Simulation summary

SevenNet-l3i5 (machine-learned potential) gives Cs5HBr2F2 (space group C2/m, monoclinic) a Θ_D (elastic) of 130.4 K.